Calculated properties

The reaction Ga* + F* + Hhfac(g) → Ga(hfac)* + HF(g) at a top Ga atom (originally bonded to 3 N and 3 F) on GaN(0001), with three F for every four top Ga atoms (1.40 nm² cell) was studied in rev-vdW-DF2//r2SCAN+rVV10 (remark: not checked against measurements; the polar slab has an unscreened field), where its reaction energy of ligand uptake equals -1.07 eV.
The (0001) I2 intrinsic stacking fault in hexagonal GaP in #186 was studied in DFT-r2SCAN, where its fault energy per unit area equals -52.1 mJ/m² and its unrelaxed fault energy equals -50.2 mJ/m².
Within transition-state theory on rev-vdW-DF2//r2SCAN+rVV10, methanethiol adsorbed on clean Ru(0001) surface (1.01 nm² periodic slab model) (remark: this method missed its lab check on desorption) is found to have an Arrhenius parameter E$_{a}$ of molecular desorption at 250 °C of 1.47 eV, a 150 °C rate constant for desorption as the intact molecule, as log10(k/s⁻¹) of -0.3, a 250 °C rate constant for desorption as the intact molecule, as log10(k/s⁻¹) of 3.0, a 350 °C rate constant for desorption as the intact molecule, as log10(k/s⁻¹) of 5.3 and a 450 °C rate constant for desorption as the intact molecule, as log10(k/s⁻¹) of 6.9.
the reaction Ti(NH2)Cl2* → TiCl2* + NH2* on N/Ti-terminated TiN(100) was studied in optB88-vdW//rev-vdW-DF2 (remark: this method puts whole depositions too far uphill), where its energy of reaction with all species adsorbed separately equals 1.10 eV.
Within ωB97M-V/SMD//B3LYP-D4, the intermediate in the aqueous cleavage of the Si-O bond of Si(CH3)3-OSiH3 (a cluster model of a low-k organosilicate) by OH⁻ with N(CH3)4⁺ (3 further explicit waters, etchant at 1 mol/L, its parts already together, associative path; at this point: adduct) is found to have a WBI(Si–O_leaving) of 0.40, an IAO charge on the central Si atom of 1.50 e and a q$_{IAO}$(leaving O) of -1.01 e.
Within r2SCAN+rVV10, the reaction Ru(EtCp)* + H2 → RuH* + EtCpH on amorphous SiO2 with 4.1 OH per nm², carrying the product of O-H* + Ru(EtCp)(dmpd) → O-Ru(EtCp)* + Hdmpd (1.45 nm² periodic slab model) (remark: not checked against measurements; one patch of a glass that a learned potential made; the precursor's own reaction is doubtful; the reference surface isn't in its lowest form; the reference surface relaxed to a lower form; the slab has a lower form) is found to have a final-state energy with products adsorbed, relative to reactants at infinite separation of -0.10 eV.
Within optB88-vdW//r2SCAN+rVV10, the reaction O-H* + Hf(MeCp)2Me2 → O-Hf(MeCp)Me2* + MeCpH (Hf(MeCp)2Me2 = dimethylbis(methylcyclopentadienyl)hafnium) at a full inhibitor layer of acetic acid (bound by AcOH + OH* → C2H3O2* + H2O; 6.7 per nm²), less one molecule per cell, on a-HfO$_{2}$ with an OH site density of 6.7 sites/nm² (1.19 nm² periodic slab model) (remark: not checked against measurements; a surface atom is drawn up, over an unknown barrier; one patch of a glass that a learned potential made) is found to have a final-state energy with products adsorbed, relative to reactants at infinite separation of -0.35 eV and an overall reaction energy, separated reactants to separated products of -0.02 eV.
substitutional N at the O site in a-InGaZnO with In:Ga:Zn = 2:1:3 (at an O site originally bonded to Ga at 1.86 Å, Zn at 1.95 Å, Ga at 1.95 Å) was studied in DFT-r2SCAN (remark: a learned potential made the glass; not checked against measurements, and a related check on crystals missed; the RPA puts such levels lower in energy; one site in one model), where its transition level ε(1+/1-) measured down from the CBM equals 0.56 eV.